DFT results

1. ferroelectric orthorhombic HfO2, complex formed by Zr on the Hf site and Ti on the Hf site (Zr(Hf)–Ti(Hf)), charge -2, spin 1, about C1 symmetry, nucleus: Zr with 7 O at 2.03 to 2.35 Å, part of the defect, 3.67 Å from the atom with the most spin: PBEsol on HSE06 geometries (remark: hardly checked against measurements for such a metal; the electron may be partly the host's own; the isotropic part lacks core polarization) axial ⁹¹Zr hyperfine coupling b (A∥ = a + 2b) -0.39 MHz
2. an uncharged 180° domain wall in an SnS-type monolayer of GeS, at -2% strain along the armchair axis with the other axis held, started on a row with an upper metal, two walls per 10 cells: GGA-PBEsol (remark: not checked against measurements; the wall may be at a saddle, and functionals differ widely) wall energy (negative if stripes are preferred) 46.39 meV/Å, wall width (from the steepest gradient between rows) 8.0 Å, peak polar displacement between the walls as a share of the uniform layer's 0.97